ordered Ba<sub>0.5</sub>Sr<sub>0.5</sub>Bi<sub>2</sub>O<sub>6</sub> (C2/m, #12) (under biaxial strain of -0.8% in the (001) plane) was studied in DFT (r2SCAN), where its longest Bi bond length in the first coordination shell equals 2.132 Å and its lattice strain perpendicular to the (001) planes equals 0.878 %.